Simulation summary

crystal; space group; method; unit-cell parameter a [Å]; c [Å]; calculated density [g/cc]; avg. NN distance rNN [Å]; minimum nearest-neighbour distance [Å]
YPt2Ge; P63/mmc; r2SCAN meta-GGA; 4.343; 9.116; 12.30; 2.697; 2.617